Formula; System; Theory; Remark; Result
alpha-gallium nitride; complex formed by cadmium replacing gallium and the fluorine interstitial (Cd_Ga–F_i), charge -1, spin 1/2, about C1 symmetry, nucleus: Ga with 4 N at 1.93 to 1.95 Å, 4.54 Å from the atom with the most spin; r2SCAN on HSE06 geometries; -; "e²qQ/h for ⁶⁹Ga -5.09 MHz; N↑ − N↓ in the atom's Voronoi cell 0.007 electrons"
monoclinic gallium oxide; beryllium replacing gallium (BeGa), charge +1, spin 1, on the Ga site with 4 O at a mean 1.84 Å, about C1 symmetry, nucleus: Ga with 4 O at 1.83 to 1.87 Å, 5.13 Å from the atom with the most spin; DFT-HSE06; a lower, rearranged state exists; "e²qQ/h for ⁶⁹Ga 20.5 MHz; η 0.70; N↑ − N↓ in the atom's Voronoi cell -0.003 electrons; s contribution to the site's PAW-sphere spin magnetisation -0.001 electrons; atomic p spin population ρp (PAW sphere) -0.003 electrons; atomic d spin population ρd (PAW sphere) 0.001 electrons"